Computed values

formula  case  theory  remark  X-ray absorption onset E_onset at the O K edge (0.25 Mb criterion) [eV]  intensity-weighted mean energy of the O K-edge absorption (528–548 eV) [eV]  energy of the 1st of 2 peaks in the oxygen K-edge X-ray absorption spectrum [eV]  O K-edge absorption peak energy (2nd of 2 peaks) [eV]
low-density a-InGaZnO4 model with ρ = 4.75 g·cm⁻³  O atom (neighbours Zn at 2.08 Å (which has 4 O), In at 2.18 Å (6 O), In at 2.19 Å (5 O), In at 2.27 Å (5 O)), defect-free, melt-quenched sample 3, broadened by 1 eV, energy scale aligned to the experimental peak of ZnO  LAK with a full core hole on r²SCAN geometries  such values missed their lab check; a learned potential made the glass  531.61  537.98  533.0  536.5